Q: What does r2SCAN give for PrCuGa3 (I4mm)?
A: The Drude plasma energy ħΩ_p is 4.95 eV, the root-mean-square Fermi velocity is 7.91 ×10⁵ m/s, the ρ·λ is 17.7 ×10⁻¹⁶ Ω m², the minimum plasma frequency is 4.22 eV, the ω$_p$,max is 5.27 eV and the ρ × λ (best axis) is 16.2 ×10⁻¹⁶ Ω m².

Task: estimate the r2SCAN result for Pd$_3$NiTi$_2$ZrAs$_4$ (Pm).
Answer: Drude plasma energy ħΩ_p 0.94 eV, root-mean-square Fermi velocity 2.04 ×10⁵ m/s, ρ·λ 119 ×10⁻¹⁶ Ω m², minimum plasma frequency 0.70 eV, ω$_p$,max 1.06 eV and ρ × λ (best axis) 90.5 ×10⁻¹⁶ Ω m²

Q: What does r2SCAN give for AlW4S8 (F-43m)?
A: The Drude plasma energy ħΩ_p is 1.03 eV, the root-mean-square Fermi velocity is 1.06 ×10⁵ m/s, the ρ·λ is 51.2 ×10⁻¹⁶ Ω m² and the current spin polarisation P is -100 %.

Task: estimate the r2SCAN result for Sn$_2$Hf$_5$C$_3$ (R-3m).
Answer: Drude plasma energy ħΩ_p 4.75 eV, root-mean-square Fermi velocity 7.59 ×10⁵ m/s, ρ·λ 17.2 ×10⁻¹⁶ Ω m², minimum plasma frequency 3.04 eV, ω$_p$,max 5.40 eV and ρ × λ (best axis) 13.6 ×10⁻¹⁶ Ω m²

Q: What does r2SCAN give for InPt$_2$Sc (Fm-3m)?
A: The Drude plasma energy ħΩ_p is 6.53 eV, the root-mean-square Fermi velocity is 8.13 ×10⁵ m/s and the ρ·λ is 9.62 ×10⁻¹⁶ Ω m².

Task: estimate the r2SCAN result for Ga$_6$InMg (Pmm2).
Answer: Drude plasma energy ħΩ_p 7.02 eV, root-mean-square Fermi velocity 10.3 ×10⁵ m/s, ρ·λ 10.9 ×10⁻¹⁶ Ω m², minimum plasma frequency 5.66 eV, ω$_p$,max 8.07 eV and ρ × λ (best axis) 8.72 ×10⁻¹⁶ Ω m²

Task: estimate the r2SCAN result for ordered V$_2$W$_{0.5}$Mo$_{2.5}$ (P4/mmm).
Answer: Drude plasma energy ħΩ_p 6.99 eV, root-mean-square Fermi velocity 7.21 ×10⁵ m/s, ρ·λ 7.82 ×10⁻¹⁶ Ω m², minimum plasma frequency 6.42 eV, ω$_p$,max 7.26 eV and ρ × λ (best axis) 7.22 ×10⁻¹⁶ Ω m²

Task: estimate the r2SCAN result for CeAu2Cd (Fm-3m).
Answer: Drude plasma energy ħΩ_p 5.51 eV, root-mean-square Fermi velocity 5.62 ×10⁵ m/s, ρ·λ 10.2 ×10⁻¹⁶ Ω m² and current spin polarisation P -21 %